compound & system & theory & remark & charge-transition level (+5/+4) above the valence band edge of bixbyite In$_2$O$_3$ [eV] \\
\hline
substitutional C on the O site near the amorphous Al$_2$O$_3$/bixbyite In$_2$O$_3$(001) interface & 6.2 Å inside the bixbyite In$_2$O$_3$ layer, measured from interface 1 & DFT (r2SCAN) & one site in one model; a metastable level in HSE06; the defect moves or rebonds away from this site; a nearby site is lower; a lower state of another sort isn't counted; includes a wider rearrangement of the stack; an unsure charge correction; the same calculation in HSE06 missed its lab check & 0.94 \\